Compound  Case  Method  Remark  Average absolute nuclear quadrupole coupling constant C_Q of ⁶⁷Zn across all sites [MHz]  Mean absolute ⁶⁷Zn C_Q of the 7 ZnO4 sites [MHz]  Mean absolute ⁶⁷Zn C_Q of the 5 ZnO5 sites [MHz]
non-crystalline In–Ga–Zn oxide with [In]:[Ga]:[Zn] = 3:2:1  12 Zn atoms, quenched sample no. 4, free of defects  r2SCAN with semicore states  such values missed their lab check; a learned potential made the glass  21.3  25.5  15.5